First-principles data

Within PBEsol on r2SCAN geometries, slip by 1/6[11-2] on (111) in ZnTe in F$\bar{4}$3m (glide set, ε$_⊥$ = +3% (tension positive), work against the corresponding fixed normal stress included) (remark: not checked against measurements) is found to have a unstable stacking fault energy (relaxed only along the normal) of 579 mJ/m² and a fault energy after the whole slip (relaxed only along the normal) of 19.2 mJ/m².

Within transition-state theory on r2SCAN+rVV10 (no better than guessing on published processes), the initial uptake of tricarbonyl(trimethylenemethane)ruthenium after the inhibitor (dimethylamino)trimethylsilane (100 Pa; a layer with a one-molecule gap in each cell wherever it stays) on clean Ru(0001) vs. amorphous InGaZnO$_4$ with 6.9 OH/nm² (P$_{prec}$ = 10 Pa) (remark: this method missed its lab check on sticking probabilities; first steps on ideal surfaces, not a film's selectivity; one patch of a glass that a learned potential made; the limits are for a further step that takes 1 s or no time; the slab has a lower form; this approach missed its lab check on selectivity; uptake on InGaZnO4 is rough; uptake on Ru(0001) may be too high) is found to have a lower limit of log10 of the uptake rate on Ru(0001) over that on InGaZnO4 (150 °C) of 20.6, a lower limit of log10 of the uptake rate on Ru(0001) over that on InGaZnO4 (250 °C) of 17.6, a lower limit of log10 of the uptake rate on Ru(0001) over that on InGaZnO4 (350 °C) of 15.5, a upper limit of log10 of the uptake rate on Ru(0001) over that on InGaZnO4 (150 °C) of 27.2, a upper limit of log10 of the uptake rate on Ru(0001) over that on InGaZnO4 (250 °C) of 22.8 and a upper limit of log10 of the uptake rate on Ru(0001) over that on InGaZnO4 (350 °C) of 19.9.

Within vdW-DF2, Hf(OEt)4 adsorbed on Ru(0001), with a quarter layer of O in hcp hollows (2×2) (0.57 intact molecules per nm²) is found to have a shortest bond from adsorbate Hf to surface O of 2.21 Å.

substitutional defect C_Se in an unsupported InSe sheet one monolayer thick was studied in HSE, where its most stable charge with Fermi level in mid gap equals 0.00 e, its highest stable charge equals 1 e and its lowest stable charge equals -1 e.

polar orthorhombic (Pca21) Hf0.5Zr0.5O2 with Sb on 6.25% of the cation sites and compensating vacancies on 1.56% of the O sites (stress-free, one quasi-random Hf15Zr15Sb2O63 cell) was studied in r²SCAN (remark: not checked against measurements), where its Hill bulk modulus equals 196 GPa and its Hill shear modulus equals 102 GPa.

Al on Si's site next to interstitial Cr in diamond cubic Si in Fd-3m (charge 0, spin 5/2, about C3v symmetry, nucleus: Si with 4 Si at 2.32 to 2.36 Å, 4.83 Å from the atom with the most spin, mean of 3 alike) was studied in HSE (remark: the isotropic part lacks core polarization), where its isotropic ²⁹Si hyperfine coupling a equals -5.18 MHz and its axial ²⁹Si hyperfine coupling b (A∥ = a + 2b) equals -0.29 MHz.

the gas-phase ligand exchange SiH3N(CH3)2 + AlH(CH3)2 → SiH4 + Al(N(CH3)2)(CH3)2 was studied in ωB97M-V//ωB97X-D3(BJ) (remark: not checked against measurements), where its reaction enthalpy at 298 K equals -51.7 kJ/mol, its Gibbs energy of reaction at 100 °C and 1 bar equals -36.8 kJ/mol, its Gibbs energy of reaction at 200 °C and 1 bar equals -32.8 kJ/mol, its Gibbs energy of reaction at 300 °C and 1 bar equals -28.7 kJ/mol and its Gibbs energy of reaction at 400 °C and 1 bar equals -24.7 kJ/mol.

An O atom (bonded to 4 Hf at 2.12 to 2.31 Å; 4.3 Å into the monoclinic HfO2(010) from the electrode's outer plane) in a stack of Mo(110)/m-HfO$_2$(010)/Mo(110) stack with 5.6 extra O atoms per nm² was studied in PBEsol ΔSCF on r2SCAN geometries (remark: atoms' shifts narrowly missed their lab check; one small model of the interface; the shift's zero is unsure by a few tenths of an eV), where its core-level O 1s binding-energy shift (relative to the mean line 3 to 5.5 Å from the metal in the monoclinic HfO2(010)) equals 0.32 eV, its initial-state part of the O 1s shift (relative to the mean line 3 to 5.5 Å from the metal in the monoclinic HfO2(010)) equals 0.37 eV and its final-state (screening) part of the O 1s shift (relative to the mean line 3 to 5.5 Å from the metal in the monoclinic HfO2(010)) equals -0.05 eV.

Within scalar-relativistic r2SCAN, a free pair of neutral argon and selenium atoms (lowest-energy electronic solution found, interaction potential in units of the bare nucleus–nucleus Coulomb energy) (remark: not checked against measurements) is found to have a screening function (0.2 Å apart) of 0.256, a screening function (0.25 Å apart) of 0.196, a screening function (0.3 Å apart) of 0.153, a screening function (0.35 Å apart) of 0.122, a screening function (0.4 Å apart) of 0.100 and a screening function (0.45 Å apart) of 0.0830.

a single Cl-for-O substitution in a low-density model of amorphous InGaZnO$_4$ at 5.24 g/cm³ (relative to half a molecule each of Cl$_2$ and O$_2$, electron chemical potential at the CBM, O site with original nearest neighbours Ga at 1.84, 1.84 Å and Zn at 2.04 Å) was studied in HSE (remark: a learned potential made the glass; not checked against measurements; one site in one model), where its formation energy (charge +1) equals 1.92 eV and its formation energy (charge -1) equals 3.39 eV.

Within DD-r2SCAN, carbon substituting for aluminum in corundum (Al$_2$O$_3$) (energetically preferred configuration in each charge state) (remark: the supercell may bias an open shell's anisotropy; not checked against measurements) is found to have a slope of the formation energy with tensile biaxial strain in the (001) plane (charge 0) of 161 meV/% and a slope of the formation energy with tensile strain under uniaxial stress along [100] (charge 0) of 57 meV/%.

Within HSE, an O vacancy near the interface of SiO2 on Si0.75Ge0.25(001) strained to Si (5.6 Å into the amorphous SiO2 from interface 2, at a site bonded to 2 Si, Fermi level at the VBM of Si0.75Ge0.25, against O2 molecules) (remark: one site in one model; not checked against measurements) is found to have a formation energy (charge 0) of 5.69 eV.